Computed values

the gas-phase dissociative ionization e⁻ + GaI2 → GaI + I⁺ + 2 e⁻
functional: r2SCAN-D4//ωB97X-D3(BJ)
remark: not checked against measurements
thermochemical threshold energy at 0 K: 11.66 eV

gaseous SnH2(PMe3), name: dihydrido(trimethylphosphine)tin
functional: ωB97X-D3(BJ)
Sn-H distance (center to ligand): 1.774 Å
Sn-P distance: 2.580 Å
H-Sn-H angle: 92 degrees
H-Sn-P angle: 83 degrees

Pt(111)/a-ZrO2/Pt(111) stack
functional: r²SCAN
remark: one small model of the interface
number of Bader electrons gained by the electrode per interface area: 0.68 per nm²

In-Ga-Zn oxide (amorphous, 4:1:1 metal atomic ratio), O atom (bonded to 3 In; 3.61 Å from the defect) at an O vacancy holding one H (charge +1; as H on metal; the missing O was bonded to 2 In and 1 Ga; nearest metals In at 2.0 Å, In at 2.2 Å, Ga at 2.9 Å, In at 3.3 Å and In at 3.9 Å)
functional: LAK on r2SCAN geometries
remark: such values missed their lab check; a learned potential made the glass; includes a lasting rearrangement of the glass
quadrupole coupling C_Q of ¹⁷O: 5.09 MHz